DFT results

r²SCAN+rVV10 run on Cs3Sr2PaTe6 [C2/m] finished: band centre from the valence band top (filled shells, Te 5s) = -9.54 eV, electrons per atom (filled shells, Te 5p) = 4.9, band centre from the valence band top (filled shells, Te 5p) = -0.97 eV
r2SCAN meta-GGA run on monoclinic Y3Pd2Sn4 [C2/m] finished: interband ε2 (0.5 eV) = 33, interband ε2 (0.75 eV) = 29, interband ε2 (1 eV) = 25, interband ε2 (1.25 eV) = 23, interband ε2 (1.5 eV) = 20, interband ε2 (2 eV) = 16
r²SCAN+rVV10 run on triclinic C14H9CuN6S [P-1] finished: gap slope with pressure = -7.3 meV/GPa, computed gap slope with log volume = 0.10 eV, computed least direct gap slope with log volume = 0.10 eV, hydrostatic bulk modulus = 13.9 GPa
r²SCAN+U shifted to the HSE06 gap run on trigonal CdSnVF6 [P-31c] finished: computed onset above band gap = 0.39 eV, onset of direct absorption at 10 per μm = 5.04 eV, direct absorption at 589 nm = 0.00 per μm, efficiency of an ideal solar cell 0.5 μm thick by direct absorption = 9.3 %
r²SCAN+rVV10 shifted to the HSE06 gap run on tetragonal Cs3Pd2Br7 [I4/mmm] finished: refractive index at long wavelengths = 3.08, electronic permittivity = 9.48, refractive index at 589 nm = 2.40, birefringence at long wavelengths = 0.856, birefringence at 589 nm = 0.265, onset of direct absorption at 1 per μm = 1.62 eV
r²SCAN shifted to the HSE06 gap run on orthorhombic EuP6N12H4 [Fmm2] finished: onset of direct absorption at 1 per μm = 3.32 eV, computed onset above band gap = 0.33 eV, onset of direct absorption at 10 per μm = 7.72 eV, direct absorption at 589 nm = 0.00 per μm, efficiency of an ideal solar cell 0.5 μm thick by direct absorption = 2.2 %
r2SCAN meta-GGA run on orthorhombic TiV4Ga [Cmmm] finished: quadrupole coupling size (Ga) = 5.86 MHz, highest NQR line (Ga) = 2.93 MHz
r2SCAN meta-GGA run on triclinic C13H15FN2O3 [P-1] finished: r2SCAN gap without the coupling = 2.47 eV
r²SCAN+rVV10 run on rhombohedral Si2O3Cl2 [R-3] finished: electrons per atom (filled shells, Si 3p) = 1.0, band centre from the valence band top (filled shells, Si 3p) = -4.38 eV, electrons per atom (filled shells, O 2p) = 5.2, band centre from the valence band top (filled shells, O 2p) = -3.12 eV, electrons per atom (filled shells, Cl 3p) = 5.3, band centre from the valence band top (filled shells, Cl 3p) = -1.24 eV
r2SCAN meta-GGA run on orthorhombic Gd4O4Se3 [Amm2] finished: mean Bader basin volume (Gd) = 15.6 Å³, mean Bader basin volume (O) = 13.7 Å³, mean Bader basin volume (Se) = 29.3 Å³
r2SCAN meta-GGA run on trigonal SrCaPd2P2 [P-3m1] finished: nearest neighbours (Pd–P) = 2.37 Å, nearest neighbours (Ca–Pd) = 3.14 Å, nearest neighbours (Sr–P) = 3.26 Å
r2SCAN meta-GGA run on CaRh4As3 [P4/mmm] finished: unscreened plasma energy of free electrons = 3.09 eV, least unscreened plasma energy over polarisations = 2.82 eV, lowest plasmon = 19.94 eV, sunlight absorbed by an opaque piece = 45 %, daylight through a 10 nm film = 23 %, width of hyperbolic range = 0.00 eV
r²SCAN+U run on monoclinic LiCeO2 [P21/c] finished: bulk over shear modulus = 2.01, longitudinal sound speed = 5.59 km/s, transverse sound speed = 3.06 km/s, mean sound speed = 3.41 km/s, Debye temperature = 435 K, minimum lattice thermal conductivity = 1.2 W/(m K)
r2SCAN meta-GGA run on tetragonal Ni9Zn2Sb [P4/mmm] finished: nearest neighbours (Ni–Ni) = 2.48 Å, nearest neighbours (Ni–Zn) = 2.48 Å, nearest neighbours (Ni–Sb) = 2.56 Å
r2SCAN meta-GGA run on tetragonal Sc3Ir2Cu [P4/mmm] finished: colour CIELAB (L*) = 75, colour CIELAB (a*) = 5, colour CIELAB (b*) = 16, colour CIELAB (C*) = 16
r2SCAN meta-GGA run on tetragonal Ti4VIr3 [I4/mmm] finished: sizes of spin moments (with spin-orbit coupling, V) = 0.39 μB